| Formula | Symmetry | Case | Theory | Remark | Result |
|---|---|---|---|---|---|
| ordered In0.25Al0.75As | P-43m, #215 | substitutional Au on the Al site, an ordered alloy | r²SCAN | the spin is unsure; a lower state may be missing | no. of unpaired electrons for defect charge +1 1; μ_Au in the PAW sphere at defect charge state q = +1 0.12 μ_B |
| Al8SbAs7 | F-43m | B on Sb's site, an ordered alloy | r²SCAN | - | no. of unpaired electrons for defect charge -1 1; no. of unpaired electrons for defect charge -2 0.0; μ_B in the PAW sphere at defect charge state q = -1 0.17 μ_B |
| cubic boron arsenide | - | substitutional vanadium on the B site | r²SCAN | - | no. of unpaired electrons for defect charge 0 2; no. of unpaired electrons for defect charge -1 3; μ_V in the PAW sphere at defect charge state q = 0 1.66 μ_B; μ_V in the PAW sphere at defect charge state q = -1 1.98 μ_B |
| Al7BN8 | Cm, #8 | substitutional Ru on the Al site, an ordered alloy, on the 4b site with 4 N neighbours at a mean 1.90 Å | r²SCAN | the spin is unsure | no. of unpaired electrons for defect charge +3 2; no. of unpaired electrons for defect charge +2 1; no. of unpaired electrons for defect charge +1 0.0; no. of unpaired electrons for defect charge 0 1; no. of unpaired electrons for defect charge -1 2; μ_Ru in the PAW sphere at defect charge state q = +3 1.12 μ_B |
| ordered In0.5Al0.5P | P-4m2, #115 | substitutional Zn on the Al site | r²SCAN | - | no. of unpaired electrons for defect charge 0 1; no. of unpaired electrons for defect charge -1 0.0; μ_Zn in the PAW sphere at defect charge state q = 0 0.02 μ_B |
| In4AsP3 | P-43m | interstitial Fe, an ordered alloy | r2SCAN+rVV10 | a lower state may be missing | no. of unpaired electrons for defect charge +2 4; no. of unpaired electrons for defect charge +1 3; μ_Fe in the PAW sphere at defect charge state q = +2 3.23 μ_B; μ_Fe in the PAW sphere at defect charge state q = +1 2.81 μ_B |
| GaAlSb2 | P-4m2 | As on Ga's site, an ordered alloy | r2SCAN+rVV10 | - | no. of unpaired electrons for defect charge +2 0.0; no. of unpaired electrons for defect charge +1 1; no. of unpaired electrons for defect charge 0 0.0; μ_As in the PAW sphere at defect charge state q = +1 0.05 μ_B |
| cubic scandium oxide | - | substitutional Br on the O site | r²SCAN | - | no. of unpaired electrons for defect charge +5 0.0; no. of unpaired electrons for defect charge +2 1; no. of unpaired electrons for defect charge +1 0.0; no. of unpaired electrons for defect charge 0 1; no. of unpaired electrons for defect charge -1 0.0; μ_Br in the PAW sphere at defect charge state q = +2 0.21 μ_B |
| normal spinel magnesium aluminate | - | Ru interstitial defect | r²SCAN | the spin is unsure; a lower state may be missing | no. of unpaired electrons for defect charge +5 3; no. of unpaired electrons for defect charge +3 1; no. of unpaired electrons for defect charge +2 0.0; no. of unpaired electrons for defect charge +1 1; no. of unpaired electrons for defect charge -1 1; no. of unpaired electrons for defect charge -2 0.0 |
| ordered AlSb0.5As0.5 | P-4m2, #115 | substitutional B on the Sb site, an ordered alloy | r2SCAN+rVV10 | - | no. of unpaired electrons for defect charge -1 1; no. of unpaired electrons for defect charge -2 0.0; μ_B in the PAW sphere at defect charge state q = -1 0.17 μ_B |
| zinc-blende ZnTe | - | substitutional Pt on the Zn site | r2SCAN+rVV10 | the spin is unsure | no. of unpaired electrons for defect charge -1 1; no. of unpaired electrons for defect charge -2 0.0; μ_Pt in the PAW sphere at defect charge state q = -1 0.42 μ_B |
| YAG garnet | - | Li interstitial defect | r²SCAN | a lower state may be missing | no. of unpaired electrons for defect charge +1 0.0; no. of unpaired electrons for defect charge 0 1 |
| orthorhombic lead zirconate | - | Mn interstitial defect | r²SCAN | a lower state may be missing | no. of unpaired electrons for defect charge +4 3; no. of unpaired electrons for defect charge +3 4; no. of unpaired electrons for defect charge +2 3; no. of unpaired electrons for defect charge +1 4; no. of unpaired electrons for defect charge 0 3; no. of unpaired electrons for defect charge -1 4 |
| Dy2O3 | Ia-3 | interstitial Fe | r²SCAN | a lower state may be missing | no. of unpaired electrons for defect charge +5 3; no. of unpaired electrons for defect charge +3 5; no. of unpaired electrons for defect charge +2 4; no. of unpaired electrons for defect charge +1 3; no. of unpaired electrons for defect charge 0 2; no. of unpaired electrons for defect charge -1 1 |
| hafnium oxide | Pca2_1, #29 | substitutional Re on the Hf site | r²SCAN | the spin is unsure | no. of unpaired electrons for defect charge -5 0.0 |
| HfSiO4 | I41/amd | Zr on Si's site | r²SCAN | the spin is unsure | no. of unpaired electrons for defect charge +3 1; no. of unpaired electrons for defect charge +2 0.0; no. of unpaired electrons for defect charge 0 0.0; no. of unpaired electrons for defect charge -2 0.0; no. of unpaired electrons for defect charge -4 0.0 |
| MgZn3Se4 | P-43m | Ru on Mg's site, an ordered alloy | r²SCAN | the spin is unsure | no. of unpaired electrons for defect charge +2 0.0; no. of unpaired electrons for defect charge +1 1; no. of unpaired electrons for defect charge -1 3; μ_Ru in the PAW sphere at defect charge state q = +1 0.69 μ_B; μ_Ru in the PAW sphere at defect charge state q = -1 2.28 μ_B |
| ordered Ga0.75Al0.25P | P-43m, #215 | substitutional W on the Ga site, an ordered alloy | r²SCAN | the spin is unsure | no. of unpaired electrons for defect charge +1 2; no. of unpaired electrons for defect charge 0 1; no. of unpaired electrons for defect charge -1 0.0; μ_W in the PAW sphere at defect charge state q = +1 1.49 μ_B; μ_W in the PAW sphere at defect charge state q = 0 0.76 μ_B |
| wurtzite beryllium oxide | P6_3mc, #186 | substitutional Ag on the Be site | r²SCAN | the spin is unsure | no. of unpaired electrons for defect charge +2 1; no. of unpaired electrons for defect charge +1 0.0; no. of unpaired electrons for defect charge 0 1; no. of unpaired electrons for defect charge -1 0.0; no. of unpaired electrons for defect charge -3 0.0; μ_Ag in the PAW sphere at defect charge state q = +2 0.21 μ_B |
| CdI2-type hafnium disulfide | - | substitutional Te on the S site | r2SCAN+rVV10 | - | no. of unpaired electrons for defect charge +1 1; no. of unpaired electrons for defect charge 0 0.0 |
| zinc-blende indium phosphide | - | substitutional Cu on the In site | r2SCAN+rVV10 | the spin is unsure | no. of unpaired electrons for defect charge -1 1; no. of unpaired electrons for defect charge -2 0.0; μ_Cu in the PAW sphere at defect charge state q = -1 0.19 μ_B |
| HfZrO4 | P21 | Ca on Zr's site, an ordered alloy | r²SCAN | - | no. of unpaired electrons for defect charge 0 0.0; no. of unpaired electrons for defect charge -1 1; no. of unpaired electrons for defect charge -2 0.0 |
| zinc-blende cadmium telluride | F-43m, #216 | substitutional Pb on the Cd site | r2SCAN+rVV10 | - | no. of unpaired electrons for defect charge +2 0.0; no. of unpaired electrons for defect charge +1 1; no. of unpaired electrons for defect charge 0 0.0; μ_Pb in the PAW sphere at defect charge state q = +1 0.07 μ_B |
| silicon carbodiimide nitride | Aea2, #41 | Cr interstitial defect | r²SCAN | a lower state may be missing | no. of unpaired electrons for defect charge -4 2; μ_Cr in the PAW sphere at defect charge state q = +3 2.74 μ_B; μ_Cr in the PAW sphere at defect charge state q = +2 3.29 μ_B; μ_Cr in the PAW sphere at defect charge state q = 0 2.01 μ_B; μ_Cr in the PAW sphere at defect charge state q = -1 1.28 μ_B; μ_Cr in the PAW sphere at defect charge state q = -2 1.91 μ_B |